transition structure for IrH2(CH2CHCH2)(CO)2 formation from Ir(CH2CHCH2)(CO)2 and H2 by gas-phase oxidative addition, singlet path, step 1 of 2
functional: ωB97X-D3(BJ)
unsigned imaginary frequency νi: 203 cm⁻¹
net Hirshfeld charge on the first reactant moiety: -0.04 e

transition state of the gas-phase ligand exchange Ni(tmeda)Cl2 + SiH2Cl2 → NiH(tmeda)Cl + SiHCl3, triplet path; tmeda: tetramethylethylenediamine
functional: ωB97X-D3(BJ)
unsigned imaginary frequency νi: 32 cm⁻¹
Ni–Si distance for the extra bond between the two reactants: 2.79 Å
order of the additional nickel-silicon bond between the two reacting species from Mayer analysis: 0.19
net Hirshfeld charge on the first reactant moiety: 0.24 e
net unpaired spin population on the atoms from the first reactant: 1.91

saddle point for WCl5 + Si(NH2)4 → W(NHSi(NH2)3)Cl4 + HCl on the gas-phase potential energy surface, doublet path, step 2 of 2; second reactant: a molecular model of an amino group; surface modeled: silicon nitride
functional: ωB97X-V
remark: another of the model's groups binds in the highest saddle, which may lie too low
unsigned imaginary frequency νi: 45 cm⁻¹
W–N distance for the extra bond between the two reactants: 2.23 Å
order of the additional tungsten-nitrogen bond between the two reacting species from Mayer analysis: 0.60
Cl–Si distance for the extra bond between the two reactants: 3.36 Å
order of the additional chlorine-silicon bond between the two reacting species from Mayer analysis: 0.13
net Hirshfeld charge on the first reactant moiety: -0.42 e

transition state of the gas-phase reaction Hf(N(CH3)2)3Cp + SiH3OH → Hf(N(CH3)2)2(OSiH3)Cp + HN(CH3)2, singlet path; second reactant: a molecular model of a lone silanol, in its smallest model; surface modeled: silica
functional: ωB97X-D3(BJ)
unsigned imaginary frequency νi: 42 cm⁻¹
net Hirshfeld charge on the first reactant moiety: 0.07 e

transition state of the gas-phase reaction Al(CH3CH(CH3)O)(CH3)2 + cyclo[NHSiH2NHSiH2] → Al(cyclo[NSiH2NHSiH2])(CH3)2 + CH3CH(CH3)OH, singlet path; second reactant: a molecular model of a silazane ring of two Si; surface modeled: silicon nitride
functional: ωB97X-D3(BJ)
unsigned imaginary frequency νi: 1212 cm⁻¹
net Hirshfeld charge on the first reactant moiety: -0.02 e

gas-phase protolysis transition state [MoF6···HN(CH3)2]‡ leading to Mo(N(CH3)2)F5 + HF, singlet path
functional: ωB97X-D3(BJ)
unsigned imaginary frequency νi: 260 cm⁻¹
net Hirshfeld charge on the first reactant moiety: -0.13 e

the transition state of the gas-phase silylation AlF3 + SiH2Cl2 → Al(SiHCl2)F2 + HF, singlet path
functional: ωB97X-D3(BJ)
unsigned imaginary frequency νi: 263 cm⁻¹
Al–Cl distance for the extra bond between the two reactants: 2.51 Å
order of the additional aluminum-chlorine bond between the two reacting species from Mayer analysis: 0.38
net Hirshfeld charge on the first reactant moiety: -0.18 e

saddle point for WF6 + B(OH)(OSiH3)2 → W(OB(OSiH3)2)F5 + HF on the gas-phase potential energy surface, singlet path; second reactant: a molecular model of boron's hydroxyl; surface modeled: silica
functional: ωB97X-D3(BJ)
unsigned imaginary frequency νi: 367 cm⁻¹
net Hirshfeld charge on the first reactant moiety: -0.02 e

transition state of the gas-phase reaction Hf(CH3O)3Cp + C6H5OH → Hf(OC6H5)(CH3O)2Cp + CH3OH, singlet path; second reactant: a molecular model of a phenolic hydroxyl; surface modeled: an oxidised carbon mask, or a resist
functional: ωB97X-D3(BJ)
unsigned imaginary frequency νi: 696 cm⁻¹
net Hirshfeld charge on the first reactant moiety: 0.07 e

the transition state of the gas-phase ligand exchange RhCp(CO)2 + AlCl3 → RhCl(CO)2 + AlCpCl2, singlet path, step 1 of 2
functional: ωB97X-D3(BJ)
unsigned imaginary frequency νi: 107 cm⁻¹
net Hirshfeld charge on the first reactant moiety: 0.35 e

the transition state of the gas-phase protolysis NbF5 + CH3OH → Nb(CH3O)F4 + HF, singlet path
functional: ωB97X-D3(BJ)
unsigned imaginary frequency νi: 462 cm⁻¹
net Hirshfeld charge on the first reactant moiety: -0.07 e

the transition state of the gas-phase reaction Al(CH3CH(CH3)O)(CH3)2 + B(OH)(OSiH3)2 → Al(OB(OSiH3)2)(CH3CH(CH3)O)(CH3) + CH4, singlet path; second reactant: a molecular model of boron's hydroxyl; surface modeled: silica
functional: ωB97X-D3(BJ)
unsigned imaginary frequency νi: 1276 cm⁻¹
Al–H distance for the extra bond between the two reactants: 1.83 Å
order of the additional aluminum-hydrogen bond between the two reacting species from Mayer analysis: 0.16
net Hirshfeld charge on the first reactant moiety: 0.02 e

transition state of the gas-phase abstraction Ru(chd)(CO)3 + H → Ru(cyclo[CH2CHCHCHCHCH])(CO)3 + H2, doublet path; chd: 1,3-cyclohexadiene
functional: ωB97X-D3(BJ)
unsigned imaginary frequency νi: 1294 cm⁻¹
net Hirshfeld charge on the first reactant moiety: 0.05 e
net unpaired spin population on the atoms from the first reactant: 0.51

the transition state of the gas-phase ligand exchange Ga(CH3)3 + SiCl4 → Ga(CH3)2Cl + SiCl3CH3, singlet path
functional: ωB97X-D3(BJ)
unsigned imaginary frequency νi: 203 cm⁻¹
net Hirshfeld charge on the first reactant moiety: 0.06 e

the transition state of the gas-phase protolysis TiBr4 + HN(CH3)2 → Ti(N(CH3)2)Br3 + HBr, singlet path
functional: ωB97X-D3(BJ)
unsigned imaginary frequency νi: 778 cm⁻¹
net Hirshfeld charge on the first reactant moiety: -0.20 e

transition state of the gas-phase oxidative addition Ru(Me-amd)2(CO) + NH3 → RuH(Me-amd)2(NH2)(CO), singlet path; Me-amd: N,N'-dimethylacetamidinate
functional: ωB97X-D3(BJ)
unsigned imaginary frequency νi: 529 cm⁻¹
net Hirshfeld charge on the first reactant moiety: 0.14 e

first-order saddle point for formation of B(CH2)(CH3)2 and H2 from B(CH3)3 and atomic H via gas-phase abstraction, doublet path
functional: ωB97X-D3(BJ)
unsigned imaginary frequency νi: 1415 cm⁻¹
net Hirshfeld charge on the first reactant moiety: 0.01 e
net unpaired spin population on the atoms from the first reactant: 0.53

the transition state of the gas-phase ligand exchange Ni(CH2CHCH2)Cp + SiH2Cl2 → NiHCp + SiHCl2CH2CHCH2, singlet path
functional: ωB97X-D3(BJ)
unsigned imaginary frequency νi: 111 cm⁻¹
Ni–Si distance for the extra bond between the two reactants: 2.31 Å
order of the additional nickel-silicon bond between the two reacting species from Mayer analysis: 0.48
net Hirshfeld charge on the first reactant moiety: 0.13 e

transition structure for gas-phase silyl-group transfer between CrO2Cl2 and SiH4 to form CrO2(SiH3)Cl and HCl, singlet path
functional: ωB97X-D3(BJ)
unsigned imaginary frequency νi: 701 cm⁻¹
Cr–H distance for the extra bond between the two reactants: 1.82 Å
order of the additional chromium-hydrogen bond between the two reacting species from Mayer analysis: 0.24
Cl–Si distance for the extra bond between the two reactants: 2.48 Å
order of the additional chlorine-silicon bond between the two reacting species from Mayer analysis: 0.39
net Hirshfeld charge on the first reactant moiety: -0.11 e

transition state of the gas-phase reaction Ru(C2H5)Cp(CO) + cyclo[NHSiH2NHSiH2] → RuH(cyclo[NSiH2NHSiH2])(C2H5)Cp(CO), singlet path; second reactant: a molecular model of a silazane ring of two Si; surface modeled: silicon nitride
functional: ωB97X-D3(BJ)
unsigned imaginary frequency νi: 890 cm⁻¹
net Hirshfeld charge on the first reactant moiety: 0.27 e

gas-phase TS for protolytic formation of SiF3I from SiF4 and HI with release of HF, singlet path
functional: ωB97X-D3(BJ)
unsigned imaginary frequency νi: 483 cm⁻¹
net Hirshfeld charge on the first reactant moiety: -0.07 e

TS for the homogeneous vapor-phase exchange of ligands that converts SiHCl3 and Al(CH3)3 into SiHCl2CH3 and Al(CH3)2Cl, singlet path
functional: ωB97X-D3(BJ)
unsigned imaginary frequency νi: 84 cm⁻¹
net Hirshfeld charge on the first reactant moiety: -0.11 e

transition-state structure for vapor-phase formation of MoO2(NH2)Br and SiBr(OSiH3)3 from MoO2Br2 and Si(NH2)(OSiH3)3, singlet path; second reactant: a molecular model of an amino group on oxide; surface modeled: silicon oxynitride
functional: ωB97X-D3(BJ)
remark: another of the model's groups binds in the highest saddle, which may lie too low
unsigned imaginary frequency νi: 57 cm⁻¹
Mo–O distance for the extra bond between the two reactants: 2.36 Å
order of the additional molybdenum-oxygen bond between the two reacting species from Mayer analysis: 0.21
net Hirshfeld charge on the first reactant moiety: -0.01 e

the transition state of the gas-phase oxidative addition Ru(CH2CHCHCH2)(CO)2 + SiH2Cl2 → Ru(CH2CHCHCH2)(SiH2Cl)Cl(CO)2, singlet path
functional: ωB97X-D3(BJ)
unsigned imaginary frequency νi: 107 cm⁻¹
net Hirshfeld charge on the first reactant moiety: 0.14 e

transition-state structure for vapor-phase formation of Mo(OH)Cl4 and SiCl(OSiH3)3 from MoCl5 and Si(OH)(OSiH3)3, doublet path; second reactant: a molecular model of a lone silanol; surface modeled: silica
functional: ωB97X-D3(BJ)
unsigned imaginary frequency νi: 72 cm⁻¹
net Hirshfeld charge on the first reactant moiety: 0.09 e
net unpaired spin population on the atoms from the first reactant: 0.99

gas-phase TS for protolytic formation of SiHI2OCHO from SiH2I2 and HCOOH with release of H2, singlet path
functional: ωB97X-D3(BJ)
unsigned imaginary frequency νi: 1070 cm⁻¹
Si–H distance for the extra bond between the two reactants: 2.26 Å
order of the additional silicon-hydrogen bond between the two reacting species from Mayer analysis: 0.13
net Hirshfeld charge on the first reactant moiety: -0.15 e

the transition state of the gas-phase protolysis MoCl5 + H2O2 → Mo(OOH)Cl4 + HCl, doublet path
functional: ωB97X-D3(BJ)
unsigned imaginary frequency νi: 835 cm⁻¹
net Hirshfeld charge on the first reactant moiety: 0.03 e
net unpaired spin population on the atoms from the first reactant: 1.00

TS for the homogeneous vapor-phase exchange of ligands that converts VOCl3 and Al(CH3)3 into VO(CH3)Cl2 and Al(CH3)2Cl, singlet path
functional: ωB97X-D3(BJ)
unsigned imaginary frequency νi: 74 cm⁻¹
O–Al distance for the extra bond between the two reactants: 1.81 Å
order of the additional oxygen-aluminum bond between the two reacting species from Mayer analysis: 0.72
net Hirshfeld charge on the first reactant moiety: -0.30 e

transition state of the gas-phase abstraction Al(CH3CH(CH3)O)(CH3)2 + CH3 → Al(CH3CH(CH2)O)(CH3)2 + CH4, doublet path
functional: ωB97X-D3(BJ)
unsigned imaginary frequency νi: 1822 cm⁻¹
net Hirshfeld charge on the first reactant moiety: -0.02 e
net unpaired spin population on the atoms from the first reactant: 0.52

gas-phase TS connecting the reactants MoF6 and cyclo[CH2SiH2CH2SiH2] with the product Mo(CH2SiH2CH2SiH2F)F5, singlet path; second reactant: a molecular model of a carbosilane ring of two Si; surface modeled: a low-k organosilicate
functional: ωB97X-D3(BJ)
unsigned imaginary frequency νi: 242 cm⁻¹
net Hirshfeld charge on the first reactant moiety: -0.13 e

gas-phase TS for protolytic formation of SiCl3OOH from SiHCl3 and H2O2 with release of H2, singlet path
functional: ωB97X-D3(BJ)
unsigned imaginary frequency νi: 1365 cm⁻¹
Si–H distance for the extra bond between the two reactants: 1.92 Å
order of the additional silicon-hydrogen bond between the two reacting species from Mayer analysis: 0.15
net Hirshfeld charge on the first reactant moiety: -0.08 e

transition state of the gas-phase reaction Ru(dmbd)(CO)2 + cyclo[NHSiH2NHSiH2] → RuH(cyclo[NSiH2NHSiH2])(dmbd)(CO)2, singlet path; second reactant: a molecular model of a silazane ring of two Si; surface modeled: silicon nitride; dmbd: 2,3-dimethylbutadiene
functional: ωB97X-D3(BJ)
unsigned imaginary frequency νi: 1097 cm⁻¹
net Hirshfeld charge on the first reactant moiety: 0.29 e